Relaxed structures from a DFT study of these cases:
- a Si dangling bond (backed by three Si, a centre of the Pb family) with added O near the interface of SiO2 on Si(001) (model 3)
- a Si dangling bond (backed by three Si, a centre of the Pb family) near the interface of SiO2 on Si(001) (model 3)

They can include metastable forms and reference structures, such as a clean host or a free molecule. Learned potentials proposed many of the starting structures, and made any amorphous part.

A periodic cell (H5O70Si133, charge +1), relaxed in r2SCAN:
208
Lattice="10.8886 0 0 0 10.8886 0 0.5359 0.1607 30.0152" pbc="T T T"
O 2.798 8.213 0.139
O 8.308 2.723 0.234
Si 4.384 4.114 0.633
Si 1.64 7.121 0.582
Si 3.927 9.33 0.603
Si 1.279 1.307 0.705
Si 9.134 9.115 0.742
Si 7.244 1.575 0.758
Si 9.418 3.799 0.815
Si 7.437 7.403 0.761
Si 2.8 5.432 1.835
Si 2.832 0.061 1.95
Si 5.563 8.234 1.937
Si 5.671 2.788 2.05
Si 8.309 5.544 1.957
Si 0.084 8.229 1.963
Si 8.296 10.868 2.092
Si 10.921 2.647 2.159
Si 4.215 1.414 3.32
Si 1.466 4.12 3.313
Si 4.2 6.792 3.251
Si 1.448 9.604 3.331
Si 6.967 4.196 3.389
Si 9.697 6.82 3.368
Si 6.824 9.598 3.4
Si 9.618 1.306 3.511
Si 2.838 8.191 4.628
Si 2.84 2.773 4.678
Si 0.143 5.469 4.732
Si 5.54 5.505 4.713
Si 8.264 8.203 4.681
Si 5.518 0.076 4.76
Si 8.276 2.779 4.753
Si 0.139 10.891 4.803
Si 1.493 1.42 6.09
Si 6.895 1.437 6.102
Si 4.184 4.135 6.063
Si 9.655 4.125 6.098
Si 1.498 6.859 6.056
Si 6.908 6.866 6.075
Si 9.612 9.547 6.091
Si 4.158 9.559 6.061
Si 2.83 0.043 7.447
Si 8.267 0.057 7.44
Si 5.535 2.793 7.445
Si 2.839 5.501 7.436
Si 8.272 5.497 7.433
Si 5.543 8.231 7.436
Si 11.001 8.206 7.418
Si 11.007 2.765 7.454
Si 4.192 1.422 8.799
Si 9.632 1.41 8.815
Si 1.472 4.138 8.799
Si 6.902 4.144 8.804
Si 4.191 6.866 8.811
Si 9.638 6.873 8.781
Si 1.45 9.575 8.797
Si 6.893 9.604 8.806
Si 11.002 5.524 10.127
Si 8.268 8.232 10.139
Si 5.548 0.093 10.178
Si 2.828 2.772 10.162
Si 8.259 2.78 10.165
Si 5.552 5.506 10.174
Si 2.819 8.234 10.168
Si 10.988 10.928 10.174
Si 1.478 1.398 11.522
Si 4.178 4.139 11.529
Si 9.612 4.204 11.464
Si 1.463 6.85 11.526
Si 6.917 6.883 11.517
Si 4.165 9.633 11.519
Si 9.608 9.58 11.53
Si 6.903 1.444 11.571
Si 11.002 2.856 12.754
Si 5.556 8.278 12.828
Si 5.519 2.814 12.931
Si 2.855 5.52 12.908
Si 8.268 5.519 12.895
Si 10.945 8.179 12.864
Si 8.257 10.934 12.923
Si 2.823 10.954 12.953
Si 9.57 1.623 14.089
Si 1.498 4.074 14.212
Si 4.252 6.936 14.217
Si 1.466 9.456 14.206
Si 4.213 1.427 14.333
Si 6.826 4.267 14.275
Si 9.607 6.856 14.299
Si 6.874 9.554 14.287
O 10.565 1.075 15.273
Si 8.131 2.797 15.52
Si 11.05 5.487 15.589
Si 2.828 8.171 15.593
Si 2.919 2.864 15.685
Si 5.62 5.731 15.676
Si 8.197 8.174 15.677
Si 5.535 10.9 15.699
Si 0.328 10.568 15.871
Si 9.846 3.838 16.617
Si 7.244 1.107 16.931
O 2.087 2.116 16.902
Si 4.097 4.509 16.883
Si 1.769 6.555 16.953
Si 9.387 9.642 17.007
Si 3.977 9.656 16.994
Si 6.853 7.052 17.256
O 8.408 10.924 17.359
Si 1.654 0.65 17.464
O 2.903 5.491 17.482
H 10.388 3.238 17.859
O 2.977 10.667 17.864
O 4.996 3.889 18.097
O 1.027 7.232 18.231
O 6.751 1.898 18.267
Si 5.367 8.483 18.426
O 9.815 8.874 18.397
O 0.606 0.923 18.665
O 7.594 4.348 18.799
Si 6.305 3.331 18.87
O 9.569 6.271 18.928
Si 10.559 7.574 19.041
Si 7.974 5.92 19.114
O 6.048 9.728 19.265
O 4.714 7.468 19.542
Si 11.063 1.015 20.218
O 5.862 3.13 20.39
O 9.448 0.944 20.462
O 10.992 7.96 20.546
O 7.7 6.205 20.693
O 4.778 0.744 20.753
O 0.722 2.424 20.756
Si 5.713 10.321 20.75
O 0.803 10.574 20.911
O 3.3 2.854 21.021
Si 4.538 7.609 21.16
Si 4.78 2.285 21.252
O 1.626 4.834 21.444
O 7.12 10.75 21.385
O 3.025 7.174 21.527
O 4.916 9.144 21.544
Si 10.978 9.258 21.533
Si 1.833 3.215 21.618
Si 8.674 0.131 21.653
O 9.415 9.588 21.81
O 5.524 6.623 21.96
Si 7.011 6.044 22.171
Si 2.371 5.945 22.363
O 7.003 4.495 22.645
O 5.279 2.448 22.781
O 0.858 8.953 22.904
O 8.795 0.964 23.022
O 1.622 2.702 23.129
O 3.562 5.145 23.111
O 7.711 6.916 23.34
O 1.41 6.502 23.53
Si 6.252 3.438 23.629
H 2.039 3.158 23.868
Si 0.694 7.846 24.066
O 10.04 7.514 24.274
Si 8.159 1.166 24.49
O 7.275 2.52 24.468
O 5.383 4.282 24.7
Si 3.977 5.066 24.667
Si 8.56 7.122 24.708
O 7.255 10.754 24.888
O 2.78 4.194 25.333
O 4.114 6.538 25.307
O 1.307 8.39 25.438
O 9.393 1.377 25.509
O 8.6 5.721 25.536
O 7.995 8.324 25.648
O 5.482 8.803 25.698
H 2.753 10.454 25.746
Si 6.929 9.523 25.902
O 0.781 2.695 26.166
Si 4.602 7.628 26.408
Si 2.144 9.327 26.46
Si 10.192 2.199 26.642
Si 2.062 3.557 26.633
O 9.35 3.546 26.989
Si 8.957 5.122 27
O 3.314 8.356 27.069
O 3.139 2.591 27.346
O 5.308 4.138 27.435
O 6.959 10.167 27.4
O 5.478 6.812 27.51
O 1.672 4.77 27.619
O 10.203 5.987 27.615
O 1.157 9.916 27.604
O 5.402 1.433 27.732
O 10.402 1.157 27.871
O 7.641 5.296 27.919
Si 4.59 2.799 28.021
Si 6.049 5.421 28.12
Si 6.176 0.21 28.472
Si 0.58 5.531 28.531
Si 11.056 10.739 28.585
O 9.926 9.73 29.179
O 1.348 6.751 29.269
H 7.681 7.333 29.343
O 5.112 10.172 29.276
O 7.226 0.905 29.482
O 4.425 3.091 29.61
O 10.885 4.476 29.599
H 2.315 2.403 29.709
O 5.738 5.367 29.718
O 0.957 0.325 29.912

A periodic cell (H5O70Si133, charge +1), relaxed in r2SCAN:
208
Lattice="10.8886 0 0 0 10.8886 0 0.5359 0.1607 30.0152" pbc="T T T"
O 2.792 8.208 0.136
O 8.307 2.718 0.238
Si 4.379 4.117 0.642
Si 1.632 7.118 0.582
Si 3.919 9.328 0.599
Si 1.27 1.312 0.715
Si 9.125 9.113 0.732
Si 7.236 1.577 0.765
Si 9.418 3.795 0.813
Si 7.436 7.394 0.756
Si 2.792 5.428 1.836
Si 2.821 0.051 1.95
Si 5.559 8.225 1.926
Si 8.308 5.536 1.955
Si 0.075 8.224 1.96
Si 5.665 2.785 2.056
Si 8.286 10.858 2.086
Si 10.918 2.648 2.167
Si 4.202 6.779 3.245
Si 4.213 1.399 3.319
Si 1.471 4.109 3.318
Si 1.444 9.589 3.332
Si 6.972 4.182 3.392
Si 9.699 6.805 3.367
Si 6.823 9.58 3.395
Si 9.616 1.285 3.502
Si 2.836 8.17 4.621
Si 2.841 2.755 4.681
Si 8.279 2.753 4.748
Si 0.145 5.45 4.732
Si 5.54 5.489 4.708
Si 8.261 8.183 4.678
Si 5.516 0.054 4.755
Si 0.13 10.87 4.803
Si 1.485 1.399 6.083
Si 6.901 1.407 6.097
Si 4.194 4.113 6.063
Si 9.666 4.087 6.092
Si 1.505 6.834 6.055
Si 6.911 6.841 6.072
Si 4.156 9.531 6.051
Si 9.615 9.513 6.095
Si 5.546 2.764 7.438
Si 2.848 5.477 7.437
Si 8.279 5.454 7.412
Si 5.54 8.202 7.43
Si 11.001 8.161 7.422
Si 2.813 10.896 7.424
Si 8.27 10.913 7.439
Si 11.016 2.74 7.469
Si 4.172 1.388 8.755
Si 9.642 1.366 8.82
Si 1.488 4.121 8.812
Si 6.928 4.107 8.796
Si 4.201 6.835 8.819
Si 9.647 6.798 8.775
Si 1.452 9.533 8.792
Si 6.893 9.566 8.798
Si 5.511 0.062 10.128
Si 2.852 2.74 10.147
Si 8.264 8.152 10.101
Si 8.282 2.747 10.168
Si 5.58 5.465 10.162
Si 11.011 5.479 10.169
Si 2.818 8.2 10.174
Si 10.99 10.867 10.178
Si 1.497 1.359 11.489
Si 6.85 1.418 11.5
Si 4.223 4.099 11.515
Si 9.662 4.113 11.523
Si 6.942 6.824 11.526
Si 9.593 9.469 11.497
Si 4.172 9.603 11.511
Si 1.468 6.838 11.565
Si 8.126 10.802 12.746
Si 11.041 2.719 12.822
Si 5.552 8.228 12.805
Si 2.881 5.456 12.868
Si 8.321 5.472 12.91
Si 10.933 8.155 12.943
Si 2.844 10.956 12.931
Si 5.575 2.806 12.954
Si 9.495 1.321 13.93
Si 1.578 4.02 14.208
Si 4.237 6.895 14.174
Si 1.397 9.596 14.228
Si 4.243 1.419 14.327
Si 6.957 4.205 14.336
Si 6.857 9.506 14.27
Si 9.654 6.731 14.395
Si 10.732 10.953 15.415
Si 8.272 2.583 15.471
Si 2.722 8.125 15.485
Si 5.744 5.815 15.636
Si 3.128 2.981 15.698
Si 11.09 5.223 15.656
Si 8.247 8.185 15.671
Si 5.5 10.863 15.689
O 0.431 1.508 16.282
Si 10.238 3.175 16.555
Si 3.762 9.686 16.838
Si 7.187 1.097 16.939
Si 4.237 4.655 16.858
Si 1.749 6.497 16.911
Si 9.37 9.775 16.928
O 2.547 2.438 17.199
Si 6.794 7.222 17.268
O 2.487 10.705 17.267
O 3.004 5.584 17.437
Si 1.623 1.159 17.467
O 8.286 10.886 17.475
H 10.305 3.107 18.028
O 5.043 4.036 18.126
O 6.738 2.006 18.211
O 1.065 7.199 18.205
O 10.044 9.047 18.231
Si 5.184 8.634 18.388
O 0.698 1.06 18.747
O 7.623 4.467 18.779
Si 6.35 3.438 18.857
O 9.523 6.481 18.854
Si 10.612 7.695 18.951
Si 7.959 6.05 19.093
O 5.874 9.892 19.193
O 4.634 7.598 19.538
Si 11.085 1.141 20.285
O 5.917 3.189 20.377
O 9.466 1.066 20.462
O 11.028 8.097 20.458
O 7.73 6.289 20.691
Si 5.665 10.439 20.714
O 4.72 0.853 20.77
O 0.73 2.554 20.808
O 3.323 3.014 20.977
O 0.804 10.692 20.967
Si 4.786 2.405 21.233
Si 4.536 7.714 21.164
O 7.11 10.864 21.26
O 1.632 4.953 21.48
O 4.939 9.244 21.547
Si 10.96 9.343 21.499
Si 8.654 0.21 21.601
Si 1.873 3.341 21.635
O 3.033 7.292 21.584
O 9.383 9.657 21.716
O 5.538 6.71 21.919
Si 7.023 6.128 22.155
Si 2.387 6.05 22.404
O 7.005 4.582 22.642
O 5.265 2.558 22.768
O 0.794 9.004 22.882
O 8.754 0.983 23.004
O 1.716 2.781 23.133
O 3.578 5.231 23.134
O 7.716 6.993 23.336
Si 6.257 3.521 23.623
O 1.427 6.59 23.577
H 2.142 3.218 23.879
Si 0.68 7.93 24.078
O 10.041 7.562 24.321
O 7.271 2.574 24.443
Si 8.132 1.205 24.477
O 5.402 4.356 24.712
Si 3.982 5.114 24.69
Si 8.55 7.175 24.718
O 7.217 10.804 24.887
O 2.795 4.207 25.331
O 4.089 6.576 25.351
O 1.313 8.525 25.417
O 9.376 1.407 25.486
O 8.574 5.768 25.536
O 7.979 8.377 25.651
O 5.463 8.837 25.715
H 2.796 10.542 25.814
Si 6.907 9.568 25.905
O 0.768 2.713 26.151
Si 4.586 7.67 26.441
Si 2.154 9.405 26.482
Si 10.174 2.224 26.625
Si 2.047 3.577 26.623
O 9.336 3.576 26.963
Si 8.933 5.15 26.994
O 3.296 8.402 27.09
O 3.112 2.613 27.354
O 5.269 4.169 27.44
O 6.947 10.205 27.402
O 5.46 6.847 27.54
O 1.644 4.799 27.591
O 10.175 6.008 27.627
O 1.153 9.969 27.623
O 5.379 1.457 27.732
O 10.371 1.183 27.857
O 7.613 5.305 27.908
Si 4.565 2.821 28.025
Si 6.025 5.443 28.129
Si 6.154 0.235 28.476
Si 0.559 5.541 28.528
Si 11.027 10.774 28.59
O 9.908 9.745 29.171
O 1.334 6.752 29.272
H 7.687 7.317 29.338
O 5.095 10.185 29.272
O 7.203 0.925 29.485
O 4.414 3.101 29.616
O 10.879 4.468 29.587
H 2.321 2.398 29.718
O 5.732 5.373 29.729
O 0.904 0.362 29.928

A periodic cell (H5O70Si133, charge +1), relaxed in r2SCAN:
208
Lattice="10.8886 0 0 0 10.8886 0 0.5359 0.1607 30.0152" pbc="T T T"
O 2.805 8.207 0.137
O 8.315 2.719 0.234
Si 4.392 4.124 0.634
Si 1.647 7.118 0.585
Si 3.931 9.326 0.606
Si 1.286 1.298 0.707
Si 9.136 9.113 0.74
Si 7.245 1.575 0.759
Si 9.428 3.792 0.813
Si 7.449 7.392 0.763
Si 2.808 5.43 1.838
Si 5.572 8.225 1.933
Si 2.835 0.049 1.956
Si 5.676 2.787 2.049
Si 8.321 5.533 1.96
Si 0.089 8.221 1.961
Si 8.296 10.862 2.09
Si 0.041 2.638 2.16
Si 4.227 1.402 3.32
Si 1.482 4.106 3.311
Si 4.215 6.78 3.254
Si 1.458 9.583 3.334
Si 6.984 4.178 3.394
Si 9.712 6.805 3.369
Si 6.835 9.583 3.4
Si 9.63 1.286 3.508
Si 2.851 8.173 4.632
Si 2.852 2.757 4.679
Si 0.16 5.449 4.731
Si 5.554 5.485 4.712
Si 8.274 8.183 4.679
Si 5.53 0.059 4.759
Si 8.295 2.755 4.757
Si 0.146 10.862 4.803
Si 1.503 1.392 6.079
Si 6.914 1.409 6.106
Si 4.205 4.11 6.065
Si 9.684 4.093 6.1
Si 1.516 6.833 6.06
Si 6.924 6.841 6.073
Si 4.173 9.54 6.061
Si 9.625 9.513 6.097
Si 5.56 2.768 7.448
Si 2.859 5.472 7.438
Si 8.295 5.464 7.422
Si 5.556 8.204 7.432
Si 11.012 8.166 7.426
Si 2.843 10.918 7.439
Si 8.28 10.91 7.446
Si 0.139 2.72 7.462
Si 4.213 1.398 8.796
Si 9.637 1.372 8.828
Si 1.516 4.081 8.795
Si 6.937 4.117 8.803
Si 4.212 6.839 8.813
Si 9.659 6.81 8.79
Si 1.462 9.558 8.778
Si 6.907 9.563 8.813
Si 11.014 5.416 10.117
Si 2.825 8.219 10.143
Si 8.281 8.174 10.135
Si 5.551 0.056 10.172
Si 8.261 2.74 10.187
Si 2.898 2.762 10.189
Si 5.601 5.488 10.168
Si 11.005 10.892 10.174
Si 1.48 6.784 11.443
Si 1.521 1.372 11.494
Si 9.65 4.104 11.516
Si 9.616 9.516 11.514
Si 4.174 9.598 11.517
Si 6.874 1.409 11.584
Si 4.284 4.14 11.571
Si 6.948 6.838 11.554
Si 11.057 2.743 12.809
Si 2.943 5.588 12.844
Si 10.923 8.022 12.79
Si 5.567 8.258 12.836
Si 8.301 5.441 12.925
Si 2.808 10.911 12.934
Si 8.243 10.885 12.867
Si 5.577 2.8 13.05
Si 9.69 1.35 14.112
Si 1.536 4.202 14.068
Si 1.402 9.347 14.056
Si 9.594 6.787 14.348
Si 4.264 6.983 14.282
Si 6.856 9.574 14.275
Si 4.119 1.435 14.373
Si 7.056 4.142 14.438
Si 10.806 10.581 15.316
Si 2.816 3.042 15.617
Si 0.295 5.494 15.574
Si 2.834 8.355 15.643
Si 5.588 0.136 15.686
Si 8.617 2.7 15.682
Si 5.678 5.684 15.67
Si 8.12 8.137 15.67
O 1.193 0.253 16.182
O 1.498 2.641 16.823
Si 10.608 3.601 16.793
Si 4.109 4.54 16.892
Si 1.839 6.647 16.933
Si 9.313 9.672 16.884
Si 7.34 1.182 16.953
Si 3.927 10.002 17.026
Si 6.705 7.143 17.276
Si 1.611 1.053 17.473
O 2.983 5.593 17.47
O 8.323 10.857 17.454
O 3.071 0.402 17.785
O 4.941 3.871 18.121
O 10.009 8.979 18.198
O 6.777 1.968 18.262
H 10.533 3.663 18.266
O 1.052 7.173 18.252
Si 5.24 8.665 18.436
O 0.481 1.036 18.599
O 7.531 4.454 18.774
O 9.482 6.423 18.83
Si 6.297 3.384 18.869
Si 10.565 7.643 18.946
Si 7.909 6.025 19.09
O 6.028 9.812 19.316
O 4.589 7.628 19.534
Si 11.003 1.11 20.19
O 5.875 3.159 20.394
O 9.401 1.07 20.48
O 10.937 8.046 20.463
O 0.733 2.501 20.689
O 7.71 6.267 20.692
O 4.717 0.801 20.787
Si 5.682 10.399 20.797
O 0.752 10.65 20.825
O 3.293 2.955 20.979
Si 4.758 2.354 21.247
Si 4.498 7.693 21.164
O 1.6 4.909 21.433
O 7.077 10.874 21.427
Si 10.93 9.329 21.457
Si 1.825 3.292 21.584
O 2.993 7.256 21.555
O 4.91 9.209 21.598
Si 8.641 0.22 21.661
O 9.37 9.667 21.739
O 5.498 6.665 21.892
Si 6.987 6.099 22.149
Si 2.335 6.015 22.367
O 6.976 4.551 22.631
O 5.228 2.527 22.783
O 0.816 9.02 22.824
O 8.805 0.999 23.055
O 1.606 2.744 23.08
O 3.521 5.207 23.115
O 7.663 6.967 23.337
O 1.353 6.572 23.514
Si 6.225 3.499 23.621
H 2.017 3.181 23.834
Si 0.653 7.94 24.015
O 9.995 7.632 24.234
O 7.242 2.563 24.449
Si 8.123 1.206 24.504
O 5.366 4.352 24.694
Si 3.943 5.105 24.667
Si 8.537 7.18 24.691
O 7.21 10.795 24.885
O 2.761 4.197 25.316
O 4.058 6.572 25.319
O 1.29 8.506 25.366
O 9.337 1.413 25.545
O 8.636 5.778 25.512
O 7.954 8.359 25.645
O 5.441 8.834 25.705
H 2.761 10.531 25.767
Si 6.889 9.558 25.899
O 0.757 2.703 26.161
Si 4.554 7.664 26.415
Si 2.119 9.396 26.437
Si 2.038 3.572 26.621
Si 10.163 2.234 26.658
O 9.342 3.598 26.988
Si 8.947 5.175 26.987
O 3.259 8.398 27.056
O 3.115 2.616 27.348
O 5.281 4.161 27.428
O 6.936 10.195 27.396
O 5.418 6.84 27.522
O 1.64 4.797 27.586
O 10.18 6.028 27.643
O 1.112 9.963 27.572
O 5.378 1.453 27.735
O 10.373 1.201 27.895
O 7.605 5.35 27.865
Si 4.568 2.821 28.02
Si 6.018 5.45 28.108
Si 6.157 0.232 28.475
Si 0.566 5.545 28.532
Si 11.031 10.769 28.585
O 9.913 9.747 29.179
O 1.353 6.75 29.273
H 7.698 7.316 29.345
O 5.103 10.185 29.279
O 7.214 0.922 29.478
O 4.417 3.11 29.61
O 10.889 4.471 29.591
H 2.333 2.39 29.714
O 5.743 5.376 29.712
O 0.953 0.329 29.907

A periodic cell (H5O70Si133, net moment 1 μB), relaxed in r2SCAN:
208
Lattice="10.8886 0 0 0 10.8886 0 0.5359 0.1607 30.0152" pbc="T T T"
O 2.81 8.199 0.126
O 8.32 2.718 0.219
Si 4.387 4.125 0.625
Si 1.647 7.113 0.576
Si 3.931 9.319 0.605
Si 1.291 1.287 0.692
Si 7.248 1.579 0.75
Si 9.14 9.116 0.734
Si 9.434 3.789 0.804
Si 7.454 7.392 0.755
Si 2.808 5.428 1.834
Si 2.84 0.046 1.949
Si 5.577 8.221 1.928
Si 5.682 2.793 2.037
Si 8.33 5.532 1.95
Si 0.095 8.225 1.953
Si 0.046 2.628 2.146
Si 8.3 10.865 2.082
Si 4.221 6.777 3.25
Si 4.238 1.401 3.305
Si 1.486 4.098 3.302
Si 1.465 9.585 3.332
Si 6.992 4.18 3.387
Si 9.721 6.805 3.36
Si 6.843 9.581 3.392
Si 9.637 1.286 3.504
Si 2.861 8.174 4.628
Si 5.54 0.062 4.75
Si 2.867 2.755 4.664
Si 0.169 5.45 4.722
Si 5.565 5.487 4.71
Si 8.287 8.186 4.671
Si 8.305 2.759 4.751
Si 0.158 10.87 4.803
Si 1.526 1.401 6.076
Si 6.926 1.41 6.097
Si 4.215 4.104 6.057
Si 9.695 4.099 6.095
Si 1.527 6.832 6.054
Si 6.94 6.845 6.068
Si 4.187 9.542 6.055
Si 9.64 9.513 6.091
Si 5.573 2.766 7.442
Si 2.872 5.468 7.428
Si 8.312 5.472 7.422
Si 0.137 8.166 7.424
Si 5.577 8.211 7.426
Si 2.859 10.917 7.437
Si 8.3 10.916 7.436
Si 0.17 2.743 7.453
Si 4.231 1.393 8.796
Si 9.68 1.379 8.797
Si 1.523 4.111 8.815
Si 6.953 4.119 8.791
Si 4.232 6.83 8.79
Si 9.677 6.816 8.8
Si 1.479 9.555 8.778
Si 6.934 9.568 8.808
Si 8.32 2.754 10.141
Si 2.843 8.193 10.122
Si 8.306 8.185 10.144
Si 5.586 0.058 10.171
Si 2.905 2.761 10.173
Si 5.616 5.49 10.157
Si 11.033 5.459 10.168
Si 11.021 10.895 10.167
Si 1.529 1.376 11.486
Si 6.97 1.419 11.53
Si 4.286 4.137 11.539
Si 9.658 4.111 11.531
Si 1.499 6.839 11.514
Si 6.973 6.836 11.547
Si 9.641 9.53 11.531
Si 4.205 9.55 11.474
Si 11.061 2.74 12.818
Si 5.587 8.233 12.838
Si 5.679 2.818 12.927
Si 2.929 5.538 12.86
Si 8.321 5.474 12.947
Si 10.97 8.135 12.891
Si 2.856 10.88 12.853
Si 8.281 10.898 12.887
Si 4.296 1.362 14.12
Si 1.532 4.156 14.116
Si 9.71 1.363 14.16
Si 1.448 9.495 14.188
Si 4.277 6.923 14.257
Si 6.877 9.56 14.277
Si 7.026 4.162 14.418
Si 9.64 6.813 14.381
Si 2.781 2.613 15.316
Si 10.913 10.768 15.525
Si 5.553 0.104 15.645
Si 8.535 2.735 15.633
Si 11.136 5.423 15.618
Si 2.846 8.265 15.588
Si 5.638 5.655 15.715
Si 8.159 8.173 15.696
O 3.576 3.19 16.636
Si 7.254 1.235 16.883
Si 10.412 3.584 16.891
Si 1.786 6.633 16.918
Si 9.301 9.758 16.925
Si 3.798 9.979 16.908
O 0.886 2.592 16.964
Si 4.159 4.612 17.149
Si 1.173 0.953 17.19
Si 6.704 7.166 17.269
O 2.679 0.257 17.4
O 8.267 10.941 17.435
O 2.929 5.616 17.521
O 6.636 2.112 18.119
O 1.014 7.297 18.191
H 10.057 3.854 18.299
O 9.898 9.041 18.277
Si 5.16 8.703 18.386
O 5.032 4.274 18.472
O 0.351 0.742 18.58
O 7.63 4.468 18.898
O 9.493 6.479 18.869
Si 6.347 3.462 18.955
Si 10.55 7.718 18.956
Si 7.93 6.067 19.124
O 5.945 9.842 19.284
O 4.525 7.655 19.494
Si 11.013 1.047 20.14
O 9.42 1.062 20.516
O 0.814 2.457 20.509
O 6.009 3.01 20.456
O 10.968 8.087 20.475
O 7.73 6.34 20.73
Si 5.673 10.361 20.799
O 4.698 0.753 20.88
O 3.37 2.972 20.945
O 0.782 10.677 20.933
Si 4.47 7.664 21.121
Si 4.799 2.318 21.274
O 1.614 4.869 21.357
O 7.095 10.805 21.393
Si 1.855 3.249 21.46
O 2.965 7.236 21.538
Si 10.958 9.341 21.506
O 4.931 9.151 21.599
Si 8.645 0.207 21.669
O 5.453 6.6 21.828
O 9.399 9.671 21.813
Si 6.957 6.109 22.144
Si 2.312 5.974 22.317
O 6.98 4.558 22.633
O 5.219 2.531 22.824
O 1.586 2.682 22.95
O 0.836 8.986 22.872
O 8.74 1.022 23.053
O 3.495 5.186 23.092
O 7.56 6.985 23.372
O 1.3 6.497 23.461
Si 6.223 3.519 23.631
H 1.998 3.105 23.71
Si 0.622 7.86 24.005
O 9.951 7.579 24.179
Si 8.093 1.223 24.51
O 7.231 2.595 24.488
Si 3.922 5.11 24.641
O 5.363 4.394 24.688
Si 8.493 7.179 24.684
O 7.177 10.814 24.896
O 2.759 4.188 25.299
O 4.02 6.583 25.291
O 1.233 8.352 25.404
O 9.322 1.408 25.542
O 8.599 5.784 25.519
O 7.962 8.38 25.644
H 2.658 10.438 25.64
O 5.438 8.828 25.694
Si 6.879 9.563 25.897
O 0.748 2.698 26.14
Si 4.539 7.659 26.39
Si 2.066 9.328 26.395
Si 10.156 2.232 26.645
Si 2.03 3.569 26.599
O 9.34 3.599 26.977
Si 8.933 5.173 26.985
O 3.252 8.401 27.039
O 3.1 2.616 27.342
O 5.275 4.148 27.417
O 6.925 10.189 27.398
O 5.406 6.825 27.488
O 1.085 9.945 27.529
O 1.625 4.798 27.559
O 10.166 6.027 27.64
O 5.361 1.444 27.729
O 10.375 1.2 27.883
O 7.595 5.336 27.872
Si 4.555 2.815 28.013
Si 6.005 5.442 28.093
Si 6.15 0.23 28.474
Si 0.561 5.543 28.519
Si 11.033 10.761 28.562
O 9.914 9.749 29.17
O 1.354 6.744 29.261
H 7.702 7.318 29.336
O 5.101 10.182 29.28
O 7.21 0.929 29.467
O 4.412 3.108 29.602
O 10.895 4.464 29.578
H 2.334 2.391 29.709
O 5.721 5.383 29.694
O 0.983 0.315 29.868
